Calculated properties

At the r2SCAN level, B4 Mn1 Sm1 (Pbam, No. 55) shows a formation enthalpy of -0.59 eV/atom.